{"compound": "methylated amorphous SiO2 (a model of SiOCH), with 2.8 Si-CH3 and 1.4 OH per nm²", "system": "reaction OH* + EtSH → SEt* + H2O (EtSH = ethanethiol), 1.45 nm² cell, gas at 10 Pa", "method": "transition-state theory on ωB97M-V//r2SCAN+rVV10", "remark": "r2SCAN+rVV10 missed its lab check on sticking probabilities; one patch of a glass that a learned potential made; the slab may have a lower form; with estimated vibrations", "Arrhenius activation energy of the reaction from the adsorbed state (250 °C) [eV]": 1.74, "log10 of the rate constant of the reaction from the adsorbed state in s⁻¹ (250 °C)": -5.3, "log10 of the reverse rate constant in s⁻¹ (250 °C)": 2.5, "log10 of the reaction probability per collision (250 °C)": -16.4}
{"compound": "amorphous Al2O3 with 7.2 F per nm²", "system": "reaction [C6H7N]* + MoO2Cl2 → [C6H7N]·MoO2Cl2 at a full inhibitor layer of aniline (bound by aniline → aniline*; 0.9 per nm²), 1.11 nm² cell, gas at 10 Pa", "method": "transition-state theory on rev-vdW-DF2//r2SCAN+rVV10", "remark": "not checked against measurements; one patch of a glass that a learned potential made; the slab has a lower form; with estimated vibrations", "Arrhenius activation energy of the reaction from the adsorbed state (400 °C) [eV]": 1.40, "log10 of the rate constant of the reaction from the adsorbed state in s⁻¹ (400 °C)": 2.7, "log10 of the reverse rate constant in s⁻¹ (400 °C)": 12.7, "Arrhenius activation energy of desorption of the gaseous product (400 °C) [eV]": 0.74, "log10 of the rate constant of desorption of the gaseous product in s⁻¹ (400 °C)": 12.8, "log10 of the reaction probability per collision (400 °C)": -9.6}
{"compound": "amorphous Si3N4 with 4.3 NH2 and 4.3 NH per 100 Å² of surface", "system": "reaction N-H* + MoCl5 → N-MoCl4* + HCl at a full inhibitor layer of benzenethiol (bound by PhSH + NH2* → C6H5S* + NH3; 3.4 per nm²), less one molecule per cell,, 1.16 nm² surface unit cell, gas-phase pressure of 10 Pa", "method": "transition-state theory on r2SCAN+rVV10", "remark": "not checked against measurements; from a constrained structure, not a true saddle; its edge-sharing tetrahedra may be unusually reactive; one patch of a glass that a learned potential made; the slab has a lower form; with estimated vibrations", "Arrhenius activation energy of the reaction from the adsorbed state (400 °C) [eV]": 0.50, "log10 of the prefactor of the reaction from the adsorbed state in s⁻¹ (400 °C)": 13.2, "log10 of the rate constant of the reaction from the adsorbed state in s⁻¹ (400 °C)": 9.5, "log10 of the reaction probability per collision (400 °C)": -0.6}
{"compound": "bare Ru(0001)", "system": "reaction Ru(chd)(CO)3 → C9H7O3Ru* + H* (by C-H scission; Ru(chd)(CO)3 = tricarbonyl(1,3-cyclohexadiene)ruthenium) at a full inhibitor layer of acetic acid (bound by AcOH → C2H3O2* + ½ H2; 7.6 per nm²), less one molecule per cell,, 1.57 nm² cell, gas at 10 Pa", "method": "transition-state theory on r2SCAN+rVV10", "remark": "not checked against measurements; with estimated vibrations", "Arrhenius activation energy of the reaction from the adsorbed state (250 °C) [eV]": 1.65, "log10 of the prefactor of the reaction from the adsorbed state in s⁻¹ (250 °C)": 10.2, "log10 of the rate constant of the reaction from the adsorbed state in s⁻¹ (250 °C)": -5.7, "log10 of the reaction probability per collision (250 °C)": -19.8}
{"compound": "W (110), bare", "system": "reaction [CH3S]* + HfCl4 → Cl* + [CH3S]HfCl3 at a full inhibitor layer of methanethiol (bound by MeSH → CH3S* + ½ H2; 8.1 per nm²), less one molecule per cell,, 1.48 nm² surface unit cell, gas-phase pressure of 10 Pa", "method": "transition-state theory on rev-vdW-DF2//r2SCAN+rVV10", "remark": "not checked against measurements; a lower path may exist; the reference layer relaxed to a lower form; with estimated vibrations", "Arrhenius activation energy of the reaction from the adsorbed state (250 °C) [eV]": 1.28, "log10 of the rate constant of the reaction from the adsorbed state in s⁻¹ (250 °C)": -1.1, "log10 of the reaction probability per collision (250 °C)": -15.2}
{"compound": "a-HfO2 (6.7 OH/nm²)", "system": "reaction OH* + BuPO3H2 → O2P(OH)Bu* + H2O (BuPO3H2 = butylphosphonic acid), 1.19 nm² surface unit cell, gas-phase pressure of 10 Pa", "method": "transition-state theory on ωB97M-V//r2SCAN+rVV10", "remark": "r2SCAN+rVV10 missed its lab check on sticking probabilities; a higher saddle may lie on the way; a lower path may exist; one patch of a glass that a learned potential made; with estimated vibrations", "Arrhenius activation energy of the reaction from the adsorbed state (250 °C) [eV]": 0.09, "log10 of the rate constant of the reaction from the adsorbed state in s⁻¹ (250 °C)": 11.7, "log10 of the reverse rate constant in s⁻¹ (250 °C)": 11.0, "log10 of the reaction probability per collision (250 °C)": 0.0}
{"compound": "TiN(100) (clean surface)", "system": "reaction iPrOH → OiPr* + H* (by O-H scission, with the H going to the surface's N; iPrOH = isopropanol), 1.16 nm² surface unit cell, gas-phase pressure of 10 Pa", "method": "transition-state theory on rev-vdW-DF2//r2SCAN+rVV10", "remark": "this method missed its lab check on sticking probabilities; its electronic state is in doubt", "Arrhenius activation energy of the reaction from the adsorbed state (250 °C) [eV]": 0.23, "log10 of the rate constant of the reaction from the adsorbed state in s⁻¹ (250 °C)": 10.5, "log10 of the reverse rate constant in s⁻¹ (250 °C)": 11.3, "log10 of the forward rate per site in s⁻¹, ignoring the reverse reaction (250 °C)": 4.4}
{"compound": "Cu (111), bare", "system": "reaction Si(nPr)Cl3 → Si(nPr)Cl2* + Cl* (Si(nPr)Cl3 = trichloro(propyl)silane), 0.88 nm² surface unit cell, gas-phase pressure of 10 Pa", "method": "transition-state theory on r2SCAN+rVV10", "remark": "this method missed its lab check on sticking probabilities", "Arrhenius activation energy of the reaction from the adsorbed state (250 °C) [eV]": 0.85, "log10 of the prefactor of the reaction from the adsorbed state in s⁻¹ (250 °C)": 12.4, "log10 of the rate constant of the reaction from the adsorbed state in s⁻¹ (250 °C)": 4.2, "log10 of the reverse rate constant in s⁻¹ (250 °C)": -3.9, "log10 of the forward rate per site in s⁻¹, ignoring the reverse reaction (250 °C)": -2.2}